First-principles data

cubic InAl₃As₄ (#215), tin-on-arsenic substitution (Sn_As), an ordered alloy by r²SCAN with HSE06 band edges + a polaron self-interaction correction (remark: may be too deep; a charge may not be stable; this method missed its lab check) → charge-state transition level (0/−) referenced to the VBM 0.77 eV, charge-state transition level (0/−) under the CBM 1.38 eV
gas-phase abstraction Ru(butadiene)(ethylbenzene) + O -> Ru(cyclo[C(CH₂CH₂)CHCHCHCHCH])(CH₂CHCHCH₂) + OH, PhEt: ethylbenzene by ωB97M-V//ωB97X-D3(BJ) (ωB97X-V for some structures) (remark: this method missed its lab check on activation energies; the saddle lies below the separated products) → activation enthalpy at 298 K relative to the separated reactants on the triplet surface -90.4 kJ/mol
reaction of the HF₂⁻ anion with GeH₂F–SiH₃ (model compound for SiGe) that cleaves the Ge–Si linkage in water, 3 further explicit waters, etchant at 1 mol/L, associative path by DLPNO-CCSD(T)/CBS//B3LYP-D4 plus ωB97M-V/SMD solvation (remark: this method missed its lab check) → G_rel of the reactant complex (RC) at 25 °C, with the infinitely separated reactants set to zero 18.6 kJ/mol, relative free energy ΔG of the adduct IM1 at 25 °C (separated reactants taken as zero) 23.6 kJ/mol, second-intermediate free energy referenced to the free reactants (bond broken, entering group bonded to the centre, 25 °C) 162.9 kJ/mol, Gibbs free energy change from the separated reactants to the product complex at 25 °C -4.6 kJ/mol
clean Si0.5Ge0.5(001)-2×1, band of the twist of SiH2 bonded to two Si (mixed with the wag of SiH2 bonded to two Si; rock of SiH3 bonded to Si; one mode per cell) at the reacting site after the step Si2H6(g) → Si2H5* + H* (at the two atoms of one dimer (bare Si and bare Si)), 2.5 nm² cell by r²SCAN+rVV10 (remark: the product may have lower forms) → vibrational frequency in the harmonic approximation 678 cm-1, ν̃_harm with H replaced by ²H 497 cm-1
the reaction Rh(acac)(cod)* + O* → Rh(cod)* + CH3C(O)2CHC(CH3)O* on Rh(211), acac: acetylacetonate, cod: 1,5-cyclooctadiene by RPBE//rev-vdW-DF2 (remark: the path may rise further; a lower path, on which other bonds change too, may exist; the barrier may be far too high, as the path may not begin at the reactant's lowest pose; only an estimate, as no saddle converged) → activation energy relative to the separately adsorbed reactants 1.37 eV
corundum (Al₂O₃), complex formed by a fluorine-on-oxygen substitution and a lanthanum-on-aluminum substitution (F_O–La_Al), charge -1 by r2SCAN meta-GGA (remark: such values missed their lab check, which had only other elements) → initial-state Al 2p core-level shift ΔE_B with respect to the perfect crystal for the atom at 2.0 Å from the defect centre -0.14 eV, initial-state Al 2p core-level shift ΔE_B with respect to the perfect crystal for the atom at 2.3 Å from the defect centre -0.36 eV, initial-state Al 2p core-level shift ΔE_B with respect to the perfect crystal for the atom at 2.5 Å from the defect centre -1.18 eV, initial-state Al 2p core-level shift ΔE_B with respect to the perfect crystal for the atom at 2.9 Å from the defect centre -0.01 eV
t-phase HfO₂ (space group P42/nmc) with 9.38 cation% La and 9.38 cation% V, stress-free, one quasi-random Hf26La3V3O64 cell by r²SCAN+rVV10 (remark: the tetragonal cell is distorted, and is tetragonal only on average) → effective coordination number of lanthanum 7.7, average bond distance of La to its bonded neighbors 2.425 angstrom, effective coordination number of hafnium 6.4, average bond distance of Hf to its bonded neighbors 2.127 angstrom, effective coordination number of vanadium 4.0, average bond distance of V to its bonded neighbors 1.752 angstrom
hexagonal La₂O₃, complex formed by an aluminum-on-lanthanum substitution and an yttrium-on-lanthanum substitution (Al_La–Y_La), charge -1, spin 1/2, about Cs symmetry, nucleus: La with 7 O at 2.34 to 2.74 Å, 3.98 Å from the atom with the most spin, mean of 2 alike by PBEsol on HSE06 geometries → spin density integrated over the atom's Voronoi cell 0.008 electrons
H adsorbed on clean Au(100), coverage 3.0 nm⁻², reaction H(g) → H(surface), 1.34 nm² cell by rev-vdW-DF2//r²SCAN+rVV10 (remark: r2SCAN+rVV10 missed its lab check) → average reaction energy from zero to this coverage -2.35 eV
bare Ge(100), with buckled dimers (p(2×2)), N atom (bonded to 2 N) of intact adsorbed benzotriazole, coverage 0.78 per nm² by r²SCAN ΔSCF on r²SCAN+rVV10 geometries (remark: not checked against measurements) → initial-state part of the N 1s shift (relative to N bonded to 2 N in gaseous benzotriazole) 1.88 eV
bare AlN(10-10), ordered monolayer of the sulfonic acid C18H38O3S (R-SO3H → RSO3* + H*, R = octadecyl, H* on a surface anion), 4.32 molecules per nm², 2 per cell by rev-vdW-DF2 → number of gauche defects in the tails 0 per cell, average number of bonds to the surface 1.5 per molecule, average O–Al bond length (molecule–surface) 1.85 angstrom
rupture of the Si–N linkage of Si(NH₂)₂(OH)-NH₂, a molecular model of silicon nitride, by HF together with HCl in aqueous medium, 3 further explicit waters, etchant at 1 mol/L, its parts already together, associative path by PBE0-D3(BJ)/SMD//B3LYP-D4 (remark: this method missed its lab check; ωB97M-V's Si-N barriers are far below those from measured etch rates) → Gibbs free energy barrier at 25 °C (largest rise from the reactants or any preceding minimum) 39.3 kJ/mol, log10 of the Eyring rate constant per bond (s⁻¹) at 25 °C and 1 M preassociated etchant 5.9
a single Mg adatom at an A step (with a square microfacet) of Pd(111) by transition-state theory on RPBE with PBEsol's prefactor (remark: the same calculation in r2SCAN+rVV10 missed its lab check on barriers; the slab's magnetism may be an artefact) → hopping rate per path along the step edge, at its foot, at 25 °C 2.3e+07 s⁻¹, hopping rate per path along the step edge, at its foot, at 100 °C 2.7e+08 s⁻¹, hopping rate per path along the step edge, at its foot, at 250 °C 4.6e+09 s⁻¹, hopping rate per path along the step edge, at its foot, at 400 °C 2.2e+10 s⁻¹
(CH₃)₂NNH₂* → N(CH₃)₂* + NH₂* step on p-cymene-precovered Ru(0001) (0.6 cymene nm⁻²), 1.59 nm² cell, cymene: p-cymene by rev-vdW-DF2 (remark: this method missed its lab check on clean surfaces' barriers) → E_a from the adsorbed reactant 0.35 eV
monoclinic HfO₂(1̄11) fluorinated to 18.3 F atoms/nm², O atom (bonded to 2 H, and to Hf of the surface; donating an H bond to F) of intact adsorbed H2O, coverage 0.76 per nm² by PBEsol ΔSCF on r²SCAN+rVV10 geometries (remark: its lab check passed, but had no case like this; the surface is metastable, as it has a lower form; a bond of the surface opens) → binding energy E_b of the oxygen 1s level with respect to the vacuum level of the surface without adsorbates (calibrated to one measured line) 540.71 eV, E_B(O 1s) − E_B(substrate O 1s) 2.88 eV
hydroxylated wurtzite ZnO(0001) with a bridging OH density of 5.6 × 10¹⁴ cm⁻², surface Zn atom (bonded to H and 3 O; 1.2 Å below the adsorbate-free surface's top heavy atom) beside reacted trisilylamine (split into H8NSi3 (on O and Zn) and H (on Zn)), coverage 0.92 per nm² by PBEsol ΔSCF on r²SCAN+rVV10 geometries (remark: its lab check passed, but had no case like this; the slab has an unscreened polarization field; the slab's own field lowers the top's lines by roughly 0.2 eV against the substrate's; other products may be lower) → E_B(Zn 2p3/2) − E_B(substrate Zn 2p3/2) 0.00 eV
amorphous InGaZnO₄ surface with OH at an areal density of 6.9 nm⁻², adsorbed product of the step O-H* + O-GaEt2* → (O)2GaEt* + C2H6 (earlier: GaEt3 binds at O-H and loses Et as C2H6), coverage 0.86 per nm² by r²SCAN on r²SCAN+rVV10 geometries (remark: one small patch, and a learned potential made the glass; the surface is metastable, as it has a lower form; the product may have lower forms) → E_vac(with adsorbate) − E_vac(without adsorbate) 0.33 eV
a-In–Ga–Zn–O with cation ratio In:Ga:Zn = 2:1:2, O atom (neighbours Zn at 1.90 Å (which has 3 O), Zn at 1.99 Å (4 O), Zn at 2.03 Å (5 O), In at 2.40 Å (5 O); 2.14 Å from the defect) at an O vacancy with one H 3.8 Å away (charge 0; as H on metal; the missing O was bonded to 2 In and 1 Zn; the metals nearest to the vacant site are Zn at 1.6 Å, Ga at 1.8 Å, Zn at 2.2 Å, Zn at 3.1 Å and In at 3.1 Å) by HSE06 on r²SCAN geometries (remark: not checked against measurements; a learned potential made the glass; this form is never the stable one in HSE06) → isotropic component of the ¹⁷O hyperfine tensor -29.8 MHz, ¹⁷O hyperfine principal value (smallest in magnitude) -18.9 MHz, principal value of A(¹⁷O) with the second-largest magnitude -19.0 MHz, principal value of A(¹⁷O) with the largest magnitude -51.4 MHz
beta-Si3N4 (P63/m), Cd on Si's site, charge -1, spin 1/2, about Cs symmetry, nucleus: Si with 4 N at 1.72 to 1.73 Å, 1.73 Å from the atom with the most spin, the higher in isotropic coupling's size of 2 such by HSE06 hybrid DFT → spin density integrated over the atom's Voronoi cell 0.001 electrons, N_s↑ − N_s↓ in the atom's PAW sphere -0.003 electrons, p-orbital spin population in the atom's PAW sphere -0.008 electrons, N_d↑ − N_d↓ in the atom's PAW sphere 0.006 electrons
interstitial O in amorphous In-Zn oxide (In:Zn = 1:1), mean over sites by r²SCAN + transition-state theory (remark: a learned potential made the glass; not checked against measurements; it may sooner change its charge at most sites; a lower hop is often missed) → log10 of the excess O²⁻ hopping rate in s⁻¹ over the lowest barrier, charge state -2, at 100 °C 2.7, log10 of the excess O²⁻ hopping rate in s⁻¹ over the lowest barrier, charge state -2, at 250 °C 5.6, log10 of the excess O²⁻ hopping rate in s⁻¹ over the lowest barrier, charge state -2, at 400 °C 7.2
Si vacancy with added 4 H near the interface of HfO2/SiO2 on Si0.75Ge0.25(001) strained to Si, 3.1 Å into the Si0.75Ge0.25 from interface 1, the upper (001) face of Si0.75Ge0.25 against SiO2 by HSE06 hybrid DFT (remark: one site in one model; not checked against measurements) → binding energy (positive if bound) relative to 4 separate atoms of interstitial H 6.6 Å into the Si0.75Ge0.25 (Fermi level at the VBM of Si0.75Ge0.25) 7.65 eV
HfSiO4 (I41/amd), F on O's site next to F on O's site, charge +1, spin 1/2, about C2 symmetry, nucleus: Si with 2 O at 1.63 Å and 2 F at 1.79 Å, with the most spin by PBEsol on HSE06 geometries (remark: this charge is never the stable one; the isotropic part lacks core polarization) → A_iso(²⁹Si) -1302 MHz, anisotropic part b of the silicon-29 hyperfine interaction (where A∥ = a + 2b) -47.6 MHz
(Zn, Zr)-codoped w-GaN with Zn on 8.33% and Zr on 8.33% of cation sites, (0001) film at +2% biaxial strain, one quasi-random Ga40Zn4Zr4N48 cell by GGA-PBEsol (remark: not checked against measurements) → electromechanical coupling coefficient k_t² 5.7 %
a-In–Ga–Zn–O with cation ratio In:Ga:Zn = 1:4:1, O atom (bonded to 3 Ga at 1.89 to 1.90 Å), defect-free, quenched sample 5 by HSE06 on r²SCAN geometries (remark: such values missed their lab check; a learned potential made the glass) → nuclear quadrupole coupling constant C_Q of ¹⁷O 6.21 MHz